Computed values

* gaseous CuCl, name: copper monochloride: binary-encounter-Bethe (BEB) theory on G0W0 levels//ωB97X-D3(BJ) (remark: not checked against measurements) 100 eV total electron ionisation (EI) cross-section 6.89 Å², 200 eV total electron ionisation (EI) cross-section 6.29 Å², 500 eV total electron ionisation (EI) cross-section 4.31 Å², 1000 eV total electron ionisation (EI) cross-section 2.81 Å²
* Y₂O₃ in non-crystalline form, reaction Y-O + NH3 → Y-NH2 + H-O of one molecule with one Y-O bond, for the bond with the lowest-energy transition state found: r²SCAN+rVV10 (remark: barely checked against measurements; a learned potential made the glass; probably about 0.2 eV too low, to judge by coupled cluster on molecules; the search is unsure in glasses with a metal; the attacked bond doesn't fully break) E_TS − E(lowest state of the molecule beside the bond) 0.10 eV
* gaseous PtH(GeH3)(CH3)2(CO): ωB97X-D3(BJ) (remark: a species has a lower, rearranged form) permanent electric dipole moment (μ) 1.58 D
* hydroxylated anatase TiO2(001), with 4.7 terminal OH per nm², reaction O-Ti(OiPr)3* → O-TiH(OiPr)2* + Me2C=O (β-hydride elimination; following O-H* + Ti(OiPr)4 → O-Ti(OiPr)3* + iPrOH; the grafted Ti is bonded to one O and one OH of the surface), 1.28 nm² cell: r²SCAN+rVV10 (remark: not checked against measurements; the path ends above the lowest product, and the step's own rise may be far lower; the saddle may be that of another motion) energetic span of the reaction path, desorption included (largest rise from any state to a later one) 2.68 eV
* transition-state structure for F diffusing into IrSi(011) (Si termination), b shortest, c longest axis, 1.3 F atoms/nm², between the most stable site on top and the most stable within 2.15 Å depth: rev-vdW-DF2 (remark: the saddle leads to a state with a displaced host atom) F vibrational frequency (lower of two transverse modes, frozen lattice) 325 cm⁻¹, frequency ν of the stiffer of the two F vibrations perpendicular to the diffusion path, host held fixed 355 cm⁻¹
* α-cristobalite SiO2(101) with 4.9 single silanols per nm², C atom (in C5H5Mn; bonded to H, 2 C and Mn; one of 5 alike) of the adsorbed product of the step O-H* + MnCp2 → O-Mn(C5H5)* + CpH, coverage 0.61 per nm²: HSE06 ΔSCF on r²SCAN+rVV10 geometries (remark: its lab check passed, but had no case like this; the product may have lower forms) C 1s core-level binding energy (CLBE, from the surface's pre-adsorption vacuum level, aligned to one measured peak) 289.76 eV
* bare TiN(100), ordered monolayer of the sulfonic acid C10H5F17O3S (R-SO3H → RSO3* + ½ H2, R = 1H,1H,2H,2H-perfluorodecyl), 3.74 molecules per nm², 2 per cell: optB88-vdW on rev-vdW-DF2 geometries (remark: this kind of calculation missed its lab check; such changes were mostly too negative; noisy by about 0.05 eV) overlayer-induced change in work function ΔW 2.29 eV
* amorphous indium-gallium oxide (2:1 In:Ga), In atom (bonded to 5 O at 2.04 to 2.23 Å), quenched structure 6, no defects: LAK on r²SCAN geometries (remark: such values missed their lab check, which had only other elements; a learned potential made the glass) quadrupole coupling constant C_Q of ¹¹⁵In 206 MHz